When melt-quenched amorphous Ge0.09Si0.16Sb0.09Se0.66 is calculated with r2SCAN meta-GGA (remark: a learned potential made the glass), the static dielectric constant is 8.75.
We ran r²SCAN+rVV10 on amorphous Hf47La28Al25 oxynitride with 35% N (remark: a learned potential made the glass) and found that its density is 7.325 g/cm³, its Young's modulus is 122 GPa, its mean coordination of the cations is 5.61, its mean bond length is 2.203 Å and its formation energy is -2.87 eV/atom.
When melt-quenched amorphous Zr0.59Ta0.27Hf0.14O2.135 is calculated with r²SCAN with HSE06's shift (remark: a learned potential made the glass), the theoretical Tauc gap is 4.87 eV and the refractive index at 633 nm is 2.179.
We ran r²SCAN with HSE06's shift on amorphous Al57Ca43 oxide (remark: a learned potential made the glass) and found that its theoretical Tauc gap is 5.41 eV and its refractive index at 633 nm is 1.700.
We ran r2SCAN meta-GGA on melt-quenched amorphous Al0.55Ti0.29La0.16O1.645 (remark: a learned potential made the glass) and found that its static dielectric constant is 15.3.
When melt-quenched amorphous Ge0.47Te0.23S0.3 is calculated with r²SCAN with HSE06's shift (remark: a learned potential made the glass), the refractive index at 1550 nm is 3.798.
When amorphous Sn33In30Ga20Zn17 oxide is calculated with r²SCAN+rVV10 (remark: a learned potential made the glass), the density is 6.294 g/cm³, the Young's modulus is 113 GPa, the mean coordination of the cations is 5.27, the mean bond length is 2.051 Å and the formation energy is -1.78 eV/atom.
We ran r2SCAN meta-GGA on amorphous Al83Hf10Si7 oxynitride with 39% N (remark: a learned potential made the glass) and found that its static dielectric constant is 10.8.
We ran HSE06 hybrid DFT on melt-quenched amorphous Ge0.115As0.24Sb0.15Te0.371Se0.124 (remark: a learned potential made the glass) and found that its theoretical gap without tail states is 1.43 eV.
We ran r2SCAN meta-GGA on melt-quenched amorphous Ge0.44As0.08Te0.17Se0.31 (remark: a learned potential made the glass) and found that its static dielectric constant is 19.3.
We ran a learned potential on melt-quenched amorphous Ge0.18Si0.1As0.09Te0.517Se0.113 and found that its density is 4.771 g/cm³, its number density is 29.47 atoms/nm³ and its mean coordination is 2.698.
When amorphous Al38La38Si24 oxide is calculated with a learned potential, the density is 4.263 g/cm³, the number density is 70.28 atoms/nm³ and the mean coordination of the cations is 5.285.
We ran r2SCAN meta-GGA on melt-quenched amorphous As0.23Se0.77 (remark: a learned potential made the glass) and found that its static dielectric constant is 8.90.
We ran r2SCAN meta-GGA on amorphous Fe46Co34Zr20 (remark: a learned potential made the glass) and found that its density is 7.784 g/cm³, its mean coordination is 12.4, its mean bond length is 2.686 Å and its formation energy is -0.00442 eV/atom.
When melt-quenched amorphous La0.58Ti0.31Nb0.11O1.765 is calculated with r²SCAN+rVV10 (remark: a learned potential made the glass), the density is 5.608 g/cm³, the Young's modulus is 94.0 GPa, the mean coordination of the cations is 6.61, the mean bond length is 2.308 Å and the formation energy is -3.57 eV/atom.
We ran r²SCAN with HSE06's shift on melt-quenched amorphous Zn0.56Sn0.24Ga0.2O1.34 (remark: a learned potential made the glass) and found that its refractive index at 633 nm is 2.029.
When melt-quenched amorphous HfAlOxNy (Hf:Al = 51:49, O:N = 88:12) is calculated with r²SCAN with HSE06's shift (remark: a learned potential made the glass), the theoretical Tauc gap is 4.61 eV and the refractive index at 633 nm is 2.015.
We ran r²SCAN with HSE06's shift on amorphous Zn73Sn27 oxide (remark: a learned potential made the glass) and found that its refractive index at 633 nm is 2.088.
When amorphous Si51Al49 oxynitride with 23% N is calculated with r2SCAN meta-GGA (remark: a learned potential made the glass), the static dielectric constant is 7.32.
When melt-quenched amorphous AlHfSiYOxNy (Al:Hf:Si:Y = 44:24:21:11, O:N = 84:16) is calculated with r²SCAN+rVV10 (remark: a learned potential made the glass), the density is 5.085 g/cm³, the Young's modulus is 144 GPa, the mean coordination of the cations is 4.95, the mean bond length is 1.949 Å and the formation energy is -3.02 eV/atom.
We ran r²SCAN+rVV10 on melt-quenched amorphous Ge0.26Si0.19Se0.55 (remark: a learned potential made the glass) and found that its density is 4.075 g/cm³, its Young's modulus is 23.7 GPa, its mean coordination is 2.89, its mean bond length is 2.414 Å and its formation energy is -0.239 eV/atom.
When melt-quenched amorphous Ta0.5Te0.5O2.25 is calculated with r2SCAN meta-GGA (remark: a learned potential made the glass), the static dielectric constant is 21.0.
When melt-quenched amorphous Si0.6Ca0.4O1.6 is calculated with r²SCAN+rVV10 (remark: a learned potential made the glass), the density is 2.747 g/cm³, the Young's modulus is 68.1 GPa, the mean coordination of the cations is 4.87, the mean bond length is 2.017 Å and the formation energy is -3.16 eV/atom.
We ran r²SCAN with HSE06's shift on melt-quenched amorphous Sn0.29Zn0.29In0.28Ge0.14O1.57 (remark: a learned potential made the glass) and found that its refractive index at 633 nm is 2.048.
When melt-quenched amorphous In0.55Sn0.45O1.72 is calculated with r2SCAN meta-GGA (remark: a learned potential made the glass), the static dielectric constant is 15.1.
When melt-quenched amorphous Sn0.41In0.28Hf0.24Zn0.07O1.79 is calculated with r²SCAN+rVV10 (remark: a learned potential made the glass), the density is 7.281 g/cm³, the Young's modulus is 122 GPa, the mean coordination of the cations is 5.84, the mean bond length is 2.100 Å and the formation energy is -2.25 eV/atom.
We ran r2SCAN meta-GGA on melt-quenched amorphous Ge0.4As0.21Se0.39 (remark: a learned potential made the glass) and found that its static dielectric constant is 17.5.
We ran r2SCAN meta-GGA on melt-quenched amorphous Ga0.2Ge0.14Si0.12Se0.54 (remark: a learned potential made the glass) and found that its static dielectric constant is 11.8.
When melt-quenched amorphous Ge0.1Te0.05Se0.85 is calculated with r²SCAN with HSE06's shift (remark: a learned potential made the glass), the refractive index at 1550 nm is 2.667.
When melt-quenched amorphous In0.53Ga0.2Zn0.18Sn0.09O1.455 is calculated with r²SCAN with HSE06's shift (remark: a learned potential made the glass), the refractive index at 633 nm is 2.081.
When melt-quenched amorphous Si0.52B0.28Ba0.1Ge0.1O1.76 is calculated with r²SCAN with HSE06's shift (remark: a learned potential made the glass), the theoretical Tauc gap is 6.35 eV and the refractive index at 633 nm is 1.523.
We ran r²SCAN+rVV10 on amorphous Si38Zr36La26 oxide (remark: a learned potential made the glass) and found that its density is 4.640 g/cm³, its Young's modulus is 93.8 GPa, its mean coordination of the cations is 5.72, its mean bond length is 2.135 Å and its formation energy is -3.45 eV/atom.